DFT results

r²SCAN+SOC gives a (100)-oriented BaCaGe surface (Pnma) (t$_{film}$ = 4.2 Å) an ionisation energy of 2.33 eV.
DFT-PBEsol predicts that BaGe7As12 (R-3) has an atomic volume of 23.7 A^3/atom.
PBEsol+SOC gives a (010)-oriented Fe$_2$Co$_2$Al$_7$ surface (C2/m) (t$_{film}$ = 3.7 Å) a surface energy per unit area of 2.34 J/m2.
DFT-HSE06 predicts that a (11$\bar{2}$0)-oriented YAuSi surface (P$\bar{6}$m2) (t$_{film}$ = 6.4 Å) has a mean density of states in a window of roughly ±0.2 eV centred on E$_F$ of 0.409 states/eV per atom.
DFT-r2SCAN predicts that a (010)-oriented Cu$_2$CdGeSeTe$_3$ surface (Cm) (t$_{film}$ = 12.8 Å) has a surface energy per unit area of 0.50 J/m2.
DFT-r2SCAN predicts that the (100) surface of MgTiIrPt (I-4m2) (6.2 Å film) has a WF of 4.43 eV.
DFT-r2SCAN gives ordered Sc$_{0.5}$Al$_{0.25}$In$_{0.25}$N (Pm) a bulk modulus of 155 GPa.
DFT-r2SCAN gives Sr$_2$Rh$_3$AgSb$_4$ (P$\bar{4}$m2) a mean density of states in a window of roughly ±0.4 eV centred on E$_F$ of 0.529 states/eV per atom.